Calculated properties

Sn$_5$Sb$_4$Se [I4/mmm, tetragonal]
functional: r²SCAN+rVV10
bulk elastic modulus: 60 GPa

Y3ZnGa2 [P-3m1]
functional: r2SCAN meta-GGA
bulk elastic modulus: 70 GPa

ZnVP$_2$O$_7$ [P$\bar{1}$, triclinic]
functional: r²SCAN+U
bulk elastic modulus: 129 GPa

NiIrGe$_2$ [Pmn2$_1$, orthorhombic]
functional: r2SCAN meta-GGA
bulk elastic modulus: 170 GPa

LaIr$_2$Sb$_2$ [P4/nmm, tetragonal]
functional: r2SCAN meta-GGA
bulk elastic modulus: 141 GPa

ScHfSb [P4/nmm, tetragonal]
functional: r2SCAN meta-GGA
bulk elastic modulus: 94 GPa

Zr6AlSn2 [P-62m]
functional: r2SCAN meta-GGA
bulk elastic modulus: 110 GPa

Y3IrAg2 [Cmmm]
functional: r2SCAN meta-GGA
bulk elastic modulus: 87 GPa